First-principles data

Q: What does PET-OMat-S (machine-learned potential) give for FeCoNi4Zn2C2 [I4/mmm]?
A: The lowest optical phonon frequency at Γ (imaginary shown as negative) is 83.17 cm^-1.